First-principles data

## BaF5NW [P21]
HSE06 results
electronic part of the relative permittivity (ε_el): 2.47
lowest optical phonon frequency ω_opt(Γ): 37 cm⁻¹
highest phonon frequency at Γ with the non-analytical term correction: 1114 cm⁻¹

## Cu2HfO3 [Pmmn]
r²SCAN+U results
electronic part of the relative permittivity (ε_el): 5.52

## InNbO3 [R3m]
r2SCAN results
electronic part of the relative permittivity (ε_el): 7.45
lowest optical phonon frequency ω_opt(Γ): 86 cm⁻¹
highest phonon frequency at Γ with the non-analytical term correction: 705 cm⁻¹
mean wavenumber of the polar vibrational modes: 109 cm⁻¹

## HfMg4O12W2 [R-3]
r2SCAN results
electronic part of the relative permittivity (ε_el): 4.47
lowest optical phonon frequency ω_opt(Γ): 125 cm⁻¹
highest phonon frequency at Γ with the non-analytical term correction: 854 cm⁻¹

## MoO6RhSr2 [I4/m]
HSE06, on the structure from r²SCAN+U results
electronic part of the relative permittivity (ε_el): 6.47

## LaNb3O6 [P6322]
HSE06 results
electronic part of the relative permittivity (ε_el): 7.90
lowest optical phonon frequency ω_opt(Γ): 65 cm⁻¹
highest phonon frequency at Γ with the non-analytical term correction: 723 cm⁻¹

## MgNb2O6 [P42/mnm]
r2SCAN results
electronic part of the relative permittivity (ε_el): 5.40
lowest optical phonon frequency ω_opt(Γ): -110 cm⁻¹
highest phonon frequency at Γ with the non-analytical term correction: 864 cm⁻¹

## BaKO6TaTi [R3m]
r2SCAN results
electronic part of the relative permittivity (ε_el): 5.12
lowest optical phonon frequency ω_opt(Γ): 141 cm⁻¹
highest phonon frequency at Γ with the non-analytical term correction: 848 cm⁻¹
mean wavenumber of the polar vibrational modes: 164 cm⁻¹

## Ca2O7V2 [Ima2]
r2SCAN results
electronic part of the relative permittivity (ε_el): 5.31
lowest optical phonon frequency ω_opt(Γ): 55 cm⁻¹
highest phonon frequency at Γ with the non-analytical term correction: 916 cm⁻¹
mean wavenumber of the polar vibrational modes: 86 cm⁻¹

## DyS3Sc [Pnma]
r²SCANh results
electronic part of the relative permittivity (ε_el): 6.79
lowest optical phonon frequency ω_opt(Γ): 27 cm⁻¹
highest phonon frequency at Γ with the non-analytical term correction: 409 cm⁻¹

## CuGd2MnO6 [P21/m]
HSE06, on the structure from r²SCAN+U results
electronic part of the relative permittivity (ε_el): 5.54

## BLiS3Zn [Cc]
r2SCAN results
electronic part of the relative permittivity (ε_el): 4.86
lowest optical phonon frequency ω_opt(Γ): 67 cm⁻¹
highest phonon frequency at Γ with the non-analytical term correction: 905 cm⁻¹

## La2Ti3O9 [P21/m]
r²SCANh results
electronic part of the relative permittivity (ε_el): 5.29
lowest optical phonon frequency ω_opt(Γ): -169 cm⁻¹
highest phonon frequency at Γ with the non-analytical term correction: 825 cm⁻¹

## Hf15O31Sr [P1]
r2SCAN results
electronic part of the relative permittivity (ε_el): 4.43
lowest optical phonon frequency ω_opt(Γ): 66 cm⁻¹
highest phonon frequency at Γ with the non-analytical term correction: 805 cm⁻¹
mean wavenumber of the polar vibrational modes: 211 cm⁻¹

## Zn(OH)2·H2O [R3]
r2SCAN results
electronic part of the relative permittivity (ε_el): 2.32
lowest optical phonon frequency ω_opt(Γ): 70 cm⁻¹
highest phonon frequency at Γ with the non-analytical term correction: 3722 cm⁻¹
mean wavenumber of the polar vibrational modes: 134 cm⁻¹

## LiBC [P63/mmc]
r2SCAN results
electronic part of the relative permittivity (ε_el): 10.12
lowest optical phonon frequency ω_opt(Γ): 178 cm⁻¹
highest phonon frequency at Γ with the non-analytical term correction: 1277 cm⁻¹
lowest IR-active phonon frequency: 359 cm⁻¹
static birefringence: 0.14

## BaO8Re2 [P31m]
r2SCAN results
electronic part of the relative permittivity (ε_el): 3.06
lowest optical phonon frequency ω_opt(Γ): 31 cm⁻¹
highest phonon frequency at Γ with the non-analytical term correction: 1024 cm⁻¹

## Al2O3 [Pnnm]
r2SCAN results
electronic part of the relative permittivity (ε_el): 2.85
lowest optical phonon frequency ω_opt(Γ): 106 cm⁻¹
highest phonon frequency at Γ with the non-analytical term correction: 977 cm⁻¹
measured: Al2O3 (phase not stated): electronic permittivity 3.1

## cubic O8W2Zr [P213]
r2SCAN results
electronic part of the relative permittivity (ε_el): 3.38
lowest optical phonon frequency ω_opt(Γ): 39 cm⁻¹
highest phonon frequency at Γ with the non-analytical term correction: 1036 cm⁻¹

## Lu2W2O9 [Cmce]
r²SCANh results
electronic part of the relative permittivity (ε_el): 3.03
lowest optical phonon frequency ω_opt(Γ): 35 cm⁻¹
highest phonon frequency at Γ with the non-analytical term correction: 1020 cm⁻¹

## Na2Al4O7 [P-1]
r2SCAN results
electronic part of the relative permittivity (ε_el): 2.78
minimum optical vibrational frequency: 75 cm⁻¹
highest phonon frequency at Γ with the non-analytical term correction: 1032 cm⁻¹
dielectric factor 1/ε∞ − 1/ε0 in the Fröhlich coupling: 0.284

## B6O11Sr2 [P2/c]
r2SCAN results
electronic part of the relative permittivity (ε_el): 2.32

## As4Bi4O11S [Pc]
r2SCAN results
electronic part of the relative permittivity (ε_el): 5.41

## Cu2Te4TiZn [I-42m]
HSE06+D3 results
electronic part of the relative permittivity (ε_el): 10.57
lowest optical phonon frequency ω_opt(Γ): 44 cm⁻¹
highest phonon frequency at Γ with the non-analytical term correction: 304 cm⁻¹